First-principles data

Formula; System; Functional; Shortest nonbonded Xe···S distance between adsorbate Xe and surface S [Å]; Largest Δr(Xe–F) upon adsorption [Å]
XeF2 adsorbed on a free monolayer of WS2; coverage 0.72 per nm², intact; r2SCAN+rVV10; 3.76; 0.008